Calculated properties

Q: What does r2SCAN give for Rb2Y3BO4N2 in R-3m?
A: The bulk modulus B is 92 GPa.